Simulation summary

| compound | symmetry | method | result |
|---|---|---|---|
| WMo intermetallic | P4/nmm | r²SCAN | interband ε2 (3 eV) 25; interband ε2 (5 eV) 25 |
| Y4FeIn | C2/c | r²SCAN | states at the Fermi level per eV per atom of its element (Y 4d) 0.71; states at the Fermi level per eV per atom of its element (Fe 3d) 0.61; states at the Fermi level per eV per atom of its element (In 5s) 0.017; states at the Fermi level per eV per atom of its element (In 5p) 0.42 |
| O$_{5}$SeW | Cc | r2SCAN+SOC | valence spin splitting 8 meV; conduction spin splitting 8 meV; conduction spin splitting coefficient α 0.10 eV Å |
| La$_{3}$Pd intermetallic | Cmcm | r²SCAN | field gradient Vzz (Pd) 9.98 ×10²¹ V/m²; field gradient's asymmetry (Pd) 0.46; quadrupole coupling size (Pd) 159 MHz; highest NQR line (Pd) 46.0 MHz |